Simulation summary

Calculations on an As vacancy near the Al2O3/cation-terminated In0.5Ga0.5As(001) interface (4.9 Å into the In0.5Ga0.5As from interface 1, the upper cation-terminated (001) face of In0.5Ga0.5As against Al2O3, at a site bonded to 2 Ga + 2 In) with hybrid DFT (HSE06) (remark: one site in one model; one charge is only metastable; the defect moves or rebonds away from this site; this method missed its lab check) yield a thermodynamic charge transition level ε(-1/-3) referenced to the In0.5Ga0.5As valence band maximum of 1.14 eV, an energy from the -1/-3 defect transition level up to the In0.5Ga0.5As CBM of -0.62 eV, an ε(-1/-3) − E_VBM, a-Al2O3 of 3.53 eV and a trap level (-1/-3) below E_C of a-Al2O3 of 1.91 eV.